When the elementary step cyclo[C(CH2CH3)CH2CH2CHCHCH]* → cyclo[C(CH2CH3)CH2CHCHCHCH]* + H* on the Mo(111) surface is calculated with harmonic transition-state theory on r²SCAN+rVV10//rev-vdW-DF2 (remark: the same calculation in rev-vdW-DF2 missed its lab check on barriers), the log10 of the forward rate coefficient in s⁻¹ at 200 °C is 10.9, the log10 of the forward rate coefficient in s⁻¹ at 300 °C is 11.3, the log10 of the forward rate coefficient in s⁻¹ at 400 °C is 11.5, the log10 of the reverse rate constant in s⁻¹ at 300 °C, per site at unit coverages is 7.6 and the log10 of the reactive sticking coefficient at 300 °C is 0.0.
We ran r²SCAN+rVV10 on wz-Al0.67Sc0.33N with a cation-site Lu concentration of 16.7% (cell and ions relaxed to zero stress, single Al24Sc16Lu8N48 SQS cell) (remark: this method missed its lab check) and found that its square of the thickness-mode electromechanical coupling factor k_t is 31.8 %.
We ran ωB97X-D3(BJ) on the transition state of the gas-phase oxidative addition Rh(C2H4)(acac) + CH3CH2I → Rh(C2H4)(C2H5)(acac)I (singlet path; acac: acetylacetonate) and found that its magnitude of the imaginary wavenumber is 302 cm^-1 and its q_Hirshfeld (first reactant fragment) is -0.06 e.
We ran ωB97X-D3(BJ) on the gas-phase oxidative addition RhCp + CH4 → RhH(CH3)Cp and found that its carbon–hydrogen distance across the broken bond in the product is 2.32 Å, its C-H Mayer BO (cleaved bond, product) is 0.07, its newly formed Rh–C bond distance in the product is 2.02 Å, its MBO of the newly formed Rh–C bond in the product is 0.97, its newly formed Rh–H bond distance in the product is 1.55 Å and its MBO of the newly formed Rh–H bond in the product is 0.87.
When a surface Ni atom (bonded to 6 Si, and to Zn of the adsorbate; 1.4 Å below the adsorbate-free surface's top heavy atom) beside reacted ZnEt2 (split into C2H5Zn (on Ni and Si) and C2H5 (on Si)) on clean NiSi(010) (Pnma setting, b the shortest axis) (adsorbed at an areal density of 0.44/nm²) is calculated with RPBE ΔSCF on r²SCAN+rVV10 geometries (remark: its lab check passed, but had no case like this; the thin slab distorts; the surface is metastable, as it has a lower form; its calibration, in a metal, may not carry over; other products may be lower), the Ni 2p3/2 core-level binding energy (CLBE, Fermi-level reference, aligned to one measured peak) is 853.39 eV.
When an O atom (bonded to 3 In; 2.99 Å from the defect) at an O vacancy (charge +2; the missing O was bonded to 4 In; nearest metals In at 2.1 Å, In at 2.2 Å, In at 2.6 Å, In at 2.9 Å and In at 3.5 Å) in amorphous In-Ga-Zn oxide (In:Ga:Zn = 2:1:1) is calculated with r²SCAN (remark: such values missed their lab check; a learned potential made the glass), the ¹⁷O quadrupole coupling C_Q (eQV_zz/h) is 4.80 MHz and the asymmetry η_Q of the quadrupole coupling tensor is 0.12.
We ran r²SCAN+rVV10 on wurtzite GaN:Hf with 12.5% cation-site substitution and 4.17% of cation sites vacant for charge compensation (cell and ions relaxed to zero stress, single Ga40Hf6N48 SQS cell) (remark: the same calculation in HSE06 missed its lab check) and found that its calculated bandgap (counting any defect levels) is 1.9 eV.
When the reaction SiCl2(g) + H* → SiHCl2* (insertion in a surface bond) at a surface Sn atom next to Ge on H-terminated Ge(001)-(2×1) (surface cell area 2.56 nm²) is calculated with ωB97M-V//r²SCAN+rVV10 (remark: not checked against measurements), the E_ads of the unreacted molecule (negative = bound) is -0.63 eV and the overall reaction energy, from the separated reactants to the product is -2.00 eV.
When LaPdTl [P-62m] (r²SCAN geometry) is calculated with LAK + Boltzmann transport with a constant mean free path (remark: not checked against measurements), the Δρ_⊥/ρ_0 (orbital, averaged over three axes, Bλ = 100 T·nm) is 2.2 %, the Δρ_⊥/ρ_0 (orbital, averaged over three axes, Bλ = 1000 T·nm) is 52 %, the orbital magnetoresistance with field parallel to current (average of three axes, B times mean free path = 100 T nm) is 1.1 % and the orbital magnetoresistance with field parallel to current (average of three axes, B times mean free path = 1000 T nm) is 21 %.
We ran DD-PBE0 on HSE06 geometries on the B_Si–Ge_Si pair in low quartz (silicon dioxide) (charge 0, spin 1/2, about C1 symmetry, nucleus: Si with 4 O at 1.61 to 1.62 Å, 4.35 Å from the atom with the most spin) and found that its site spin magnetisation (Voronoi-cell integration) is 0.000 electrons.
When gaseous COBr (name: bromooxocarbon) is calculated with ωB97M-V without VV10//ωB97X-D3(BJ) (remark: not checked against measurements), the mean static electronic polarizability volume α′ is 5.97 Å³.
We ran r²SCAN+rVV10 on SiHCl3 adsorbed on amorphous Si3N4, surface groups: 4.3 NH2/nm² + 4.3 NH/nm² (1.16 nm² surface unit cell) (remark: includes a surface proton's move; one patch of a glass that a learned potential made; the slab has a lower form) and found that its supercell dipole moment change due to adsorption, positive when the positive end points to the vacuum is -0.96 e Å, its zero-point correction to the adsorption energy, ΔE_ZPE is 0.08 eV and its adsorption entropy from harmonic vibrational frequencies at 250 °C and 1 bar is -189 J/(mol K).
We ran r²SCAN+rVV10 with PBEsol's Born charges and ε∞ on perovskite-type CaTiO3 in which zirconium replaces 1 of the titanium atoms in 8 formula units (stress-free, space group P1, pseudocubic axes a ≤ b ≤ c, single domain at 0 K and fixed strain) (remark: this method missed its lab check; the cell is polar, so this may be a frozen ferroelectric's response; r2SCAN+rVV10 overestimates undoped CaTiO3's permittivity) and found that its average total (electronic + ionic) dielectric constant is 138, its static dielectric constant along a is 156, its static permittivity in the b direction is 139 and its static relative permittivity along the c axis is 119.
We ran HSE06 on r²SCAN geometries on an O atom (neighbours Ga at 1.86 Å (which has 4 O), In at 2.10 Å (5 O), In at 2.10 Å (4 O); 2.46 Å from the defect) at interstitial H (charge 0; as H on metal; nearest metals Zn at 1.8 Å, In at 2.2 Å, In at 3.0 Å, Zn at 3.1 Å and Zn at 3.3 Å) in amorphous InGaZnO4 of low density (5.53 g/cm³) (remark: a learned potential made the glass; the structure isn't a minimum in HSE06; this form is never the stable one in HSE06) and found that its Fermi contact coupling A_iso of ¹⁷O is -18.1 MHz, its oxygen-17 principal hyperfine parameter A of smallest magnitude is -10.4 MHz, its intermediate-magnitude principal value of the ¹⁷O hyperfine tensor is -10.5 MHz and its ¹⁷O hyperfine principal value (largest in magnitude) is -33.4 MHz.
When titanium tin carbide MAX phase (r²SCAN geometry) is calculated with HSE, the areal ballistic conductance for transport normal to the (0001) plane is 0.315 ×10¹⁵ S/m², the areal ballistic conductance for transport normal to the (10-10) plane is 0.641 ×10¹⁵ S/m², the areal ballistic conductance for transport normal to the (11-20) plane is 0.642 ×10¹⁵ S/m² and the areal ballistic conductance for transport normal to the (10-11) plane is 0.644 ×10¹⁵ S/m².
When the reaction BH3 → BH2* + H* (dissociative adsorption) on Ru(0001) surface, no adsorbates or surface termination groups (surface cell area 1.01 nm²) is calculated with rev-vdW-DF2//r²SCAN+rVV10 (remark: not checked against measurements), the E_ads of the unreacted molecule (negative = bound) is -2.95 eV and the overall reaction energy, from the separated reactants to the product is -2.85 eV.
We ran r²SCAN+rVV10//rev-vdW-DF2 on the reaction Ir(MeCp)(chd)* → Ir(cyclo[C(CH2)CHCHCHCH])(chd)* + H* on Ir(111) precovered with 7.4 O per nm² (1.61 nm² cell, chd: 1,3-cyclohexadiene) (remark: the same calculation in rev-vdW-DF2 missed its lab check on clean surfaces' barriers; the barrier may be too high, as the path starts above the reactants' lowest state) and found that its E_TS(covered) − E_TS(clean), both relative to the gas phase is 0.60 eV.
We ran ωB97M-V//ωB97X-D3(BJ) on the gas-phase ion-pair formation e⁻ + SiCl(NHMe) → SiCl⁻ + NHMe⁺ (rearranged) + e⁻ (remark: not checked against measurements) and found that its thermodynamic threshold energy at 0 K is 9.17 eV.
We ran ωB97M-V//ωB97X-D3(BJ) on gaseous SeH(SH) (name: hydrido(sulfanyl)selenium) and found that its Se 4p character of the excess-electron orbital in the relaxed anion is 51 %, its S 3p character of the excess-electron orbital in the relaxed anion is 45 % and its excess-electron orbital RMS radius (optimised anion) is 2.2 Å.
When the gas-phase reaction Mg(dmp)2 → Mg(dmp) + dmp (dmp: 3-dimethylaminopropyl) is calculated with a collision-limit estimate on PBE0-D3(BJ) (remark: not checked against measurements), the log₁₀ of the upper-bound high-pressure-limit rate coefficient in s⁻¹ at 200 °C is -12.0, the log₁₀ of the upper-bound high-pressure-limit rate coefficient in s⁻¹ at 300 °C is -6.1 and the log₁₀ of the upper-bound high-pressure-limit rate coefficient in s⁻¹ at 400 °C is -2.0.
When V_O defect in a stack of a-HfO2 sandwiched between Ru(0001) electrodes (interface 1, 2.2 Å from the electrode's outermost plane, site bonded to 3 Hf and 1 Ru, 10.5×10¹³ /cm²) is calculated with r²SCAN (remark: one site in one model), the Bader charge transfer from defect to electrode, in electrons gained by the electrode is 0.95 and the distance between the closest Ru and Hf atoms across the vacancy is 3.15 Å.
We ran scalar-relativistic LDA on an isolated system of one neutral argon atom and one neutral cobalt atom (lowest state found, impact parameter b = 0, vs. E_cm) (remark: not checked against measurements) and found that its distance of closest approach at 1 eV is 1.755 Å, its distance of closest approach at 3 eV is 1.599 Å, its distance of closest approach at 10 eV is 1.388 Å, its distance of closest approach at 30 eV is 1.159 Å, its distance of closest approach at 100 eV is 0.893 Å and its distance of closest approach at 300 eV is 0.689 Å.
We ran r²SCAN ΔSCF on HSE06 geometries on the mean line of the regular O atoms inside the amorphous Al2O3 in a stack of amorphous-Al2O3/bixbyite-In2O3(001) stack (remark: one small model of the interface; includes this model's interface dipole) and found that its core-level O 1s binding-energy shift (relative to the mean line inside the bixbyite In2O3) is 1.11 eV.
We ran r²SCAN on interstitial fluorine at the commensurate interface between Ru(0001) and silicon-terminated CoSi2(111) (one solute atom per 0.86 nm², with Ru strained 2% and 2% to fit a 7:13 surface-cell match at 5.2° rotation) (remark: not checked against measurements; an idealized interface, with no sites tried inside the Ru) and found that its energy of the solute at its most stable segregation site minus that at an interstitial site in bulk CoSi2 is -1.16 eV.
We ran transition-state theory on r²SCAN+rVV10 on the reaction Si-C + H2 → Si-H + H-C of one molecule with one Si-C bond in amorphous SiBCN with 8% H (modelled as Si28B24N54C8H10) (at one 1.9 Å bond picked as typical, with the attacked Si bonded to 2 N and 2 C, and the leaving C to 2 B and 2 Si at angles of 95°, 115° and 130° to the bond) (remark: not checked against measurements; the glass is a bond-switching model; other bonds change too; this glass's gap and easiest reactions may be those of defects; may be several orders of magnitude too high; no tunnelling or back reaction) and found that its log₁₀ k (k in s⁻¹, from the reactant complex, 25 °C) is -0.2 and its log₁₀ of the pseudo-first-order rate constant per bond in s⁻¹, in equilibrium with gas at 1 bar and 25 °C is -45.4.
We ran one-shot HSE06 on r²SCAN+rVV10 orbitals and geometries on a substrate-free (001) film of beta-Ga2O3 (C2/m) made up of 6 cationic layers (indexed on a 12.2 × 3.0 × 5.8 Å cell, 2×1 cell, with 1 × (3 O replaced by 2 N) on each face per 37 Å² cell) (remark: not checked against measurements; the k-mesh can miss a band edge) and found that its ionisation energy (mean of both faces) is 7.83 eV, its average electron affinity (EA) of the top and bottom surfaces is 4.88 eV and its calculated bandgap (counting any surface states) is 3.0 eV.
We ran r²SCAN on the Σ29 (423)[11-2] symmetric tilt grain boundary in bcc Nb and found that its nearest-neighbor Nb-Nb distance (shortest) is 2.51 Å.
We ran PBE0-D3(BJ) on gaseous W(NtBu)2(NMe2)2 and found that its dipole moment μ is 0.40 D, its HOMO level is -5.62 eV, its calculated E_LUMO − E_HOMO is 5.31 eV, its ZPE is 1094.8 kJ/mol, its standard absolute molar entropy, 298 K is 695 J/(mol K) and its strongest IR band position (harmonic) is 2980 cm^-1.
We ran PBEsol at r²SCAN's lattice on the Sc_Hf–Si_Hf pair in m-hafnium dioxide (charge -1, C1 symmetry, local vibrational mode: the 2nd highest of 2, mainly a stretch of O-Si) (remark: its lab check passed, but had no case like this; may lie within the host's longitudinal optical band) and found that its harmonic wavenumber ν̃ is 823 cm^-1.
When the gas-phase dissociative electron attachment e⁻ + TaO2H → Ta(O)H⁻ + O is calculated with PBE0-D3(BJ)//ωB97X-D3(BJ) (remark: not checked against measurements), the thermodynamic threshold energy at 0 K is 5.80 eV.
We ran r²SCAN with HSE06 band edges on Si on Zn's site in wurtzite ZnO [P63mc] (with the pure elements as reservoirs) (remark: not checked against measurements) and found that its E_form (E_F at midgap) is -4.35 eV and its lowest-formation-energy charge state at midgap is 2 e.
When a water molecule taken up intact or as two OH groups by an amorphous oxide of indium, gallium and zinc in the atomic ratio 5:1:6 (at a site beside a void where it rests at charge 0 as two hydroxyls, with O bonded to Zn at 1.99 Å, In at 2.30 Å, In at 2.47 Å, and O bonded to Zn at 2.01 Å, Zn at 2.03 Å, In at 2.16 Å, Fermi level at the conduction band minimum, against water vapour) is calculated with r²SCAN (remark: a learned potential made the glass; not checked against measurements, and a related check on crystals missed; without dispersion; one site in one model), the E_form, charge state 0 is -1.20 eV.